Calculated properties

We ran DFT (PBEsol) on NiZnSn2O6 in R3 and found that its G_VRH is 63.93 GPa, its isotropic Young's modulus in the Voigt–Reuss–Hill (VRH) scheme is 170.7 GPa, its elastic constant C11 is 300.0 GPa, its elastic constant C12 is 154.4 GPa, its elastic constant C13 is 112.5 GPa and its elastic constant C33 is 222.3 GPa. We ran PET-OMAD-S (machine-learned potential) on CsY2RbS4 in P-6m2, #187 and found that its compression modulus is 44 GPa.